Simulation summary

At the r²SCAN level, Sr2Au4Ga3Al (space group P-4m2) shows an absorption cross section per unit volume of a small sphere in water from 400 to 700 nm of 22 μm²/μm³ and an absorption cross section per unit volume of a small sphere in water from 700 to 1350 nm of 5.1 μm²/μm³.

At the r²SCAN level, LaYPdZn (space group Amm2, no. 38) shows a La 5d orbital occupancy per atom of 2.5, a DOS-weighted average of E − E_F over occupied La 5d states of -1.79 eV, a La 4f orbital occupancy per atom of 0.2, a DOS-weighted average of E − E_F over occupied La 4f states of -1.57 eV, an Y 4d orbital occupancy per atom of 2.0 and a DOS-weighted average of E − E_F over occupied Y 4d states of -1.69 eV.

According to r2SCAN+rVV10, RbScTe2 (space group P63/mmc) has a convex hull distance ΔE_hull of 0.0 meV per atom, an E_coh per atom of 3.99 eV per atom, a calculated density of 4.77 g/cc and an energy of formation including the spin-orbit interaction of -1.465 eV per atom.

At the r2SCAN+U level, CrP2O7 (space group P2_1, no. 4) shows a hole effective mass along b of 4.5 m0, an effective hole mass along a direction tilted 4° from the c axis of 5.9 m0 and a valence-band hole effective mass at an angle of 4° to the reciprocal axis a* of 8.6 m0.

At the r²SCAN level, Na3La2YS6 (space group C2/m, no. 12) shows a La-site V_zz of 5.32 ×10²¹ V/m², an asymmetry parameter η of the La EFG tensor of 0.08, a La NQCC (absolute value) of 26.5 MHz, a highest-frequency La NQR line of 5.68 MHz, an Y-site V_zz of 1.24 ×10²¹ V/m² and an asymmetry parameter η of the Y EFG tensor of 0.38.

At the r²SCAN level, Hägg carbide (Fe5C2) shows a saturation magnetisation μ_0M_s of 2.01 T and a spin polarization at the Fermi level of -38 %.

At the r²SCAN level, SrNiGeSi2 (space group I4mm, no. 107) (remark: metallic, and in good metals electrons carry most of the heat) shows a ratio of bulk to shear moduli (K/G) of 1.59, a P-wave velocity V_P of 5.67 km/s, a v_t of 3.32 km/s, a Debye velocity of 3.68 km/s, a Debye temperature θ_D of 420 K and a minimum lattice thermal conductivity of 1.0 W m-1 K-1.

Experimentally, Sb (R-3m) has a Young's modulus of 77.9 GPa (298 K), a density of 6.69 g/cm³ (300 K) and a bulk modulus of 36.9 GPa (piston displacement). Experimentally, Sb (rhombohedral, R-3m) has a Poisson's ratio of 0.33 (polycrystal, derived from measured elastic moduli). Experimentally, Sb (trigonal, R-3m) has a shear modulus of 20 GPa. According to r2SCAN+rVV10, Sb (space group Imm2, no. 44) has a modulus of rigidity of 11.8 GPa, a Young modulus of 30.5 GPa, a Poisson's ratio ν of 0.29, a calculated density of 5.98 g/cc, a B of 23.3 GPa and an elastic anisotropy (universal index) of 1.4.

At the r²SCAN level, Hf3Pt4Zn2 (space group C2/m, no. 12) shows an absorption cross section per unit volume of a small sphere in water from 400 to 700 nm of 17 μm²/μm³ and an absorption cross section per unit volume of a small sphere in water from 700 to 1350 nm of 5.2 μm²/μm³.

According to r2SCAN+rVV10, CsNaZrS3 (space group Cmcm, no. 63) has a m_e*[001] of 0.36 m0, an effective electron mass in the a direction of 0.62 m0 and a conduction-band effective mass along b of 7.4 m0.

According to r2SCAN+rVV10, K2NaTaTe4 (space group I-42m, no. 121) has a mean Bader effective charge Q_B of K of 0.80 e, a mean Bader effective charge Q_B of Na of 0.85 e, a mean Bader effective charge Q_B of Ta of 1.47 e and a mean Bader effective charge Q_B of Te of -0.98 e.

At the r²SCAN level, YbHfRh2 (space group P4/mmm) shows an unscreened Drude plasma frequency ħω_p of 3.94 eV, an unscreened plasma energy (minimum over polarisation directions) of 3.73 eV, a lowest plasmon energy of 11.94 eV, a −Re(ε)/Im(ε) at a wavelength of 633 nm of 0.26, a solar absorptivity of the opaque material of 41 % and a luminous transmittance T_lum for a 10 nm thin film of 36 %.